Simulation summary

B2 YbZn (Pm-3m), (111) surface, ending in half a plane of Zn over Yb by DFT (r2SCAN) → surface energy per unit area 1.1 J/m²
In6WO12(11-20) surface (R-3, #148), In-terminated, with O, O, In and O beneath by DFT (r2SCAN) → surface energy per unit area 1.1 J/m²
ZnAs2 (P21/c), (110) surface, ending in 2 Zn over As by DFT (r2SCAN) → surface energy per unit area 0.5 J/m²
double perovskite yttrium nickel manganite(111) surface, terminated by 3 O, with O beneath by r²SCAN+U → surface energy per unit area 1.6 J/m²
Eu2CdAs2(100) surface (Cmc21, #36), Eu2CdAs2-terminated, with Eu2CdAs2 beneath by r²SCAN+rVV10 → surface energy per unit area 1.1 J/m²
C12H24Br2FeN24O6(1-10) surface (P-1, #2), terminated by H (out of 3 H), with BrO, 2 H (out of 3 H) and H beneath by r²SCAN+rVV10 → surface energy per unit area 0.3 J/m²
CuAuAl4(100) surface (P4/mmm, #123), terminated by a half-occupied layer of CuAl2, with AuAl2 beneath by DFT (r2SCAN) → surface energy per unit area 1.4 J/m²
Co3Ga2Ge(130) surface (Cmmm, #65), terminated by a half-occupied layer of Ga2Ge, with 3 Co beneath by DFT (r2SCAN) → surface energy per unit area 1.8 J/m²
Sr6Ge5N2(001) surface (Pmmn, #59), terminated by 2 Sr, with Ge beneath by DFT (r2SCAN) → surface energy per unit area 0.8 J/m²
CePd2As2(103) surface (I4/mmm, #139), Pd-terminated, with As beneath by DFT (r2SCAN) → surface energy per unit area 0.7 J/m²
NaCdVO4(110) surface (Cmcm, #63), terminated by a half-occupied layer of Cd, with O beneath by DFT (r2SCAN) → surface energy per unit area 0.8 J/m²
WMoO6 (Amm2), (010) surface, ending in half a plane of O over WMoO2 by DFT (r2SCAN) → surface energy per unit area 0.6 J/m²
TaNbO4 (C2/m), (110) surface, ending in O over O and Ta by DFT (r2SCAN) → surface energy per unit area 1.1 J/m²
Ca3MgTe4(201) surface (Cmmm, #65), Te-terminated, with Ca3MgTe2 beneath by r²SCAN+rVV10 → surface energy per unit area 0.4 J/m²
Ca3Mg2Cu2Sb4 (P-3m1), (0001) surface, ending in Mg over Sb by r²SCAN+rVV10 → surface energy per unit area 0.7 J/m²
Zr2Sn(001) surface (Pnma, #62), Zr-terminated, with Sn beneath by DFT (r2SCAN) → surface energy per unit area 1.8 J/m²